Calculated properties

r²SCAN+rVV10 gives the reaction O-H* + butanal → O-(butanal·H)* on TiN(111) + 1 ML O (next-layer N sites) + 1/3 ML H (on O) (A = 0.93 nm² per cell) a Bader charge of the reacting H atom at the transition state of 0.65 e and a Bader charge of the reacting C atom at the transition state of 0.92 e.

r²SCAN+rVV10 gives the reaction [C4H12NSi]H* + MoCl5 → [C4H12NSi]MoCl4* + HCl at a full inhibitor layer of bis(dimethylamino)dimethylsilane (bound by SiMe2(NMe2)2 + 2 H* → SiC4H13N* + C2H7N; 2.0 per nm²) on a-WO3 with 4.1 OH/nm² (W native oxide model) (A = 1.46 nm² per cell) (remark: one patch of a glass that a learned potential made; other bonds change too; the reference layer relaxed to a lower form) a Bader charge of the reacting H atom at the transition state of 0.40 e, a Bader charge of the reacting N atom at the transition state of -1.14 e, a Bader charge of the reacting Mo atom at the transition state of 2.11 e and a Bader charge of the reacting Cl atom at the transition state of -0.47 e.

r²SCAN+rVV10 predicts that the reaction O-H* + MoO2Cl2 → O-MoO2Cl* + HCl at a full inhibitor layer of acetic acid (bound by AcOH + OH* → C2H3O2* + H2O; 4.5 per nm²), less one molecule per cell, on hydroxylated monoclinic ZrO2(-111), with 4.5 bridging OH per nm² (1.33 nm² cell) has a Bader charge of the reacting H atom at the transition state of 0.61 e, a Bader charge of the reacting Mo atom at the transition state of 2.59 e and a Bader charge of the reacting Cl atom at the transition state of -0.70 e.

r²SCAN+rVV10 predicts that the reaction O-H* + Zr(NMe2)4 → O-Zr(NMe2)3* + HNMe2 (first ligand exchange) on hydroxylated β-Ga2O3(010), with 5.8 terminal OH and 5.8 bridging OH per nm² (1.37 nm² cell) (remark: other bonds change too) has a Bader charge of the reacting H atom at the transition state of 0.60 e, a Bader charge of the reacting Zr atom at the transition state of 2.50 e and a Bader charge of the reacting N atom at the transition state of -1.24 e.

r²SCAN+rVV10 predicts that the reaction N-H* + SiH(NMe2)3 → N-SiH(NMe2)2* + HNMe2 (SiH(NMe2)3 = tris(dimethylamino)silane) on a-Si3N4 slab terminated by NH2 (4.3 nm⁻²) and NH (4.3 nm⁻²) (A = 1.16 nm² per cell) (remark: one patch of a glass that a learned potential made; the slab has a lower form) has a Bader charge of the reacting H atom at the transition state of 0.51 e and a Bader charge of the reacting Si atom at the transition state of 3.07 e.

r²SCAN+rVV10 gives the reaction SiHCl(g) + H* → SiH2Cl* (insertion in a surface bond) at a surface Si atom at a step's edge on H-passivated 4H-SiC(000-1) surface with bilayer steps (A = 2.62 nm² per surface cell) a Bader charge of the reacting H atom at the transition state of -0.68 e.

r²SCAN+rVV10 gives the reaction O-H* + Hf(MeCp)2Me(OMe) → O-Hf(MeCp)2Me* + MeOH (Hf(MeCp)2Me(OMe) = methoxo(methyl)bis(methylcyclopentadienyl)hafnium) on amorphous HfO2 surface with an OH density of 6.7 nm⁻² (A = 1.19 nm² per cell) (remark: one patch of a glass that a learned potential made) a Bader charge of the reacting H atom at the transition state of 0.64 e and a Bader charge of the reacting Hf atom at the transition state of 2.27 e.

r²SCAN+rVV10 predicts that the reaction O-H* + MoO2Cl2 → O-MoOCl2(OH)* at a full inhibitor layer of trimethoxy(propyl)silane (bound by Si(nPr)(OMe)3 + H* → SiC5H13O2* + CH4O; 1.6 per nm²) on amorphous Ta2O5 surface with an OH density of 4.7 nm⁻² (A = 1.27 nm² per cell) (remark: one patch of a glass that a learned potential made; the slab has a lower form) has a Bader charge of the reacting H atom at the transition state of 0.63 e and a Bader charge of the reacting Mo atom at the transition state of 2.60 e.

r²SCAN+rVV10 predicts that the reaction O-H* + Si(nPr)(OMe)3 → O-Si(nPr)(OMe)2* + MeOH (Si(nPr)(OMe)3 = trimethoxy(propyl)silane) on methylated amorphous SiO2 (a model of SiOCH), with 2.8 Si-CH3 and 1.4 OH per nm² (1.45 nm² cell) (remark: one patch of a glass that a learned potential made; the saddle covers only part of the step; the slab may have a lower form) has a Bader charge of the reacting H atom at the transition state of 0.66 e and a Bader charge of the reacting Si atom at the transition state of 3.19 e.

r²SCAN+rVV10 gives the reaction C6H6N* + NH3 → aniline + NH2* at a full inhibitor layer of aniline (bound by aniline → C6H6N* + ½ H2; 5.4 per nm²) on bare (111) face of copper (A = 1.48 nm² per cell) (remark: the reference surface relaxed to a lower form) a Bader charge of the reacting H atom at the transition state of 0.50 e.

r²SCAN+rVV10 gives the etch step *OH + *OH → *O + H2O(g) (H2O forming from OH and a neighbouring OH; once the site has reacted with 2 HBr) on pristine tetragonal SrTiO3(001) with TiO2 termination (surface area of 1.21 nm² per cell) a Bader charge of the reacting H atom at the transition state of 0.62 e.

r²SCAN+rVV10 gives the reaction [C6H17NSi2]H* + Hf(NMe2)4 → [C6H17NSi2]Hf(NMe2)3* + HNMe2 (Hf(NMe2)4 = tetrakis(dimethylamido)hafnium) at a full inhibitor layer of hexamethyldisilazane (bound by SiMe3(NHSiMe3) → Si2C6H18N* + ½ H2; 2.0 per nm²) on bare (110) face of tungsten (A = 1.48 nm² per cell) a Bader charge of the reacting H atom at the transition state of 0.46 e and a Bader charge of the reacting Hf atom at the transition state of 2.46 e.

r²SCAN+rVV10 gives the reaction O-H* + HfCl4 → O-HfCl3* + HCl at a full inhibitor layer of bis(dimethylamino)dimethylsilane (bound by SiMe2(NMe2)2 + H* → SiC4H12N* + C2H7N; 1.4 per nm²) on Cu2O(100) with 5.6 bridging OH per 100 Å² (model for the native oxide on copper) (A = 1.43 nm² per cell) a Bader charge of the reacting H atom at the transition state of 0.39 e, a Bader charge of the reacting Hf atom at the transition state of 2.51 e and a Bader charge of the reacting Cl atom at the transition state of -0.43 e.

r²SCAN+rVV10 predicts that the reaction O-H* + HfCl4 → O-HfCl3* + HCl at a full inhibitor layer of (dimethylamino)trimethylsilane (bound by SiMe3(NMe2) + H* → SiC3H9* + C2H7N; 3.4 per nm²), less one molecule per cell, on amorphous TiO2 surface with an OH density of 4.1 nm⁻² (A = 1.46 nm² per cell) (remark: one patch of a glass that a learned potential made) has a Bader charge of the reacting H atom at the transition state of 0.46 e, a Bader charge of the reacting Hf atom at the transition state of 2.53 e and a Bader charge of the reacting Cl atom at the transition state of -0.50 e.

r²SCAN+rVV10 predicts that the reaction tBuCOOH → C5H9O* + O* + H* (in which further bonds part too; tBuCOOH = pivalic acid) on bare (110) face of molybdenum (A = 1.12 nm² per cell) has a Bader charge of the reacting H atom at the transition state of 0.13 e.

r²SCAN+rVV10 predicts that the reaction O-H* + InMe3 → O-InMe2* + CH4 (first ligand exchange) on hydroxylated α-Al2O3(0001), with 15.3 bridging OH per nm² (1.37 nm² cell) has a Bader charge of the reacting H atom at the transition state of 0.49 e, a Bader charge of the reacting In atom at the transition state of 1.47 e and a Bader charge of the reacting C atom at the transition state of -0.42 e.

r²SCAN+rVV10 predicts that the reaction CH3* + H* → CH4(g) (recombinative desorption) at two neighbouring top atoms (Ga-CH3 and Ga-H) on Al0.25Ga0.75N(0001) surface with spectator H adatoms away from the reaction site (H coverage of 3/4 monolayer, surface supercell of 1.04 nm²) (remark: one random arrangement of the alloy) has a Bader charge of the reacting H atom at the transition state of 0.09 e and a Bader charge of the reacting C atom at the transition state of -0.43 e.

r²SCAN+rVV10 gives the reaction O-H* + SiH2Cl2 → O-SiH2Cl* + HCl (first ligand exchange) on hydroxylated wurtzite ZnO(0001) (5.6 bridging OH nm⁻²) (A = 1.08 nm² per surface cell) (remark: the polar slab has an unscreened field; the saddle covers only part of the step) a Bader charge of the reacting H atom at the transition state of 0.60 e, a Bader charge of the reacting Si atom at the transition state of 2.96 e and a Bader charge of the reacting Cl atom at the transition state of -0.74 e.

r²SCAN+rVV10 gives the reaction CH3* + H* → CH4(g) (recombinative desorption) at two neighbouring top atoms (Ga-CH3 and Ga-H) on (0001) surface of GaN with hydrogen coverage outside the reaction site and a single aluminum atom in the nearest like top-layer position not bonded to that site (H coverage of 3/4 monolayer, surface supercell of 1.05 nm²) a Bader charge of the reacting H atom at the transition state of 0.08 e and a Bader charge of the reacting C atom at the transition state of -0.43 e.

r²SCAN+rVV10 gives the reaction O-H* + HfCl4 → O-HfCl3* + HCl (first ligand exchange) on GaAs(110) with Ga-OH and As-H surface groups, one on each top Ga and As atom (A = 1.35 nm² per surface cell) a Bader charge of the reacting H atom at the transition state of 0.47 e, a Bader charge of the reacting Hf atom at the transition state of 2.54 e and a Bader charge of the reacting Cl atom at the transition state of -0.56 e.

r²SCAN+rVV10 gives the reaction N-H* + Hf(NEtMe)4 → N-Hf(NEtMe)3* + HNEtMe (first ligand exchange) on AlN(10-10) with Al-NH2 and N-H surface groups, one on each top Al and N atom (A = 0.93 nm² per surface cell) (remark: crowded by its periodic images) a Bader charge of the reacting H atom at the transition state of 0.45 e and a Bader charge of the reacting Hf atom at the transition state of 2.46 e.

r²SCAN+rVV10 gives the reaction NH2* + H* → NH3(g) (recombinative desorption) at two neighbouring top atoms (Ga-NH2 and Ga-H) on GaN(0001) surface with spectator H adatoms away from the reaction site (H coverage of 3/4 monolayer, surface supercell of 1.05 nm²) (remark: the surface rearranged as it relaxed) a Bader charge of the reacting H atom at the transition state of 0.12 e and a Bader charge of the reacting N atom at the transition state of -1.21 e.

r²SCAN+rVV10 gives the reaction O-H* + Si(nPr)(OMe)3 → O-Si(nPr)(OMe)2* + MeOH (Si(nPr)(OMe)3 = trimethoxy(propyl)silane) on Mo native oxide, modeled as a-MoO3 with 4.1 OH/nm² (A = 1.46 nm² per cell) (remark: one patch of a glass that a learned potential made) a Bader charge of the reacting H atom at the transition state of 0.62 e and a Bader charge of the reacting Si atom at the transition state of 3.20 e.

r²SCAN+rVV10 predicts that the reaction [C4H10O3P]H* + MoO2Cl2 → [C4H10O3P]MoOCl2(OH)* at a full inhibitor layer of butylphosphonic acid (bound by BuPO3H2 → PC4H10O3* + ½ H2; 5.7 per nm²) on bare Ru(0001) (1.57 nm² cell) (remark: an inhibitor lifts off the surface, over an unknown barrier; an unconfirmed saddle; its electronic state is in doubt; the reference layer relaxed to a lower form) has a Bader charge of the reacting H atom at the transition state of 0.64 e and a Bader charge of the reacting Mo atom at the transition state of 2.45 e.